r²SCAN+rVV10 predicts that C$_{13}$H$_{22}$B$_2$N$_2$Zn [No. 2] has a ⟨q$_{Bader}$⟩(N) of -1.36 e, a ⟨q$_{Bader}$⟩(H) of -0.18 e, a ⟨q$_{Bader}$⟩(Zn) of 1.17 e, a ⟨q$_{Bader}$⟩(B) of 1.77 e and a ⟨q$_{Bader}$⟩(C) of 0.16 e.
r²SCAN predicts that La2PdGa2 [C2/m] has a ⟨q$_{Bader}$⟩(La) of 1.26 e, a ⟨q$_{Bader}$⟩(Pd) of -1.22 e and a ⟨q$_{Bader}$⟩(Ga) of -0.65 e.
r²SCAN predicts that CrNiIr$_2$ [No. 139] has a ⟨q$_{Bader}$⟩(Cr) of 1.07 e, a ⟨q$_{Bader}$⟩(Ni) of 0.17 e and a ⟨q$_{Bader}$⟩(Ir) of -0.62 e.
r²SCAN gives Ca4PtGe3 [Pmm2] a ⟨q$_{Bader}$⟩(Ca) of 1.36 e, a ⟨q$_{Bader}$⟩(Pt) of -1.84 e and a ⟨q$_{Bader}$⟩(Ge) of -1.21 e.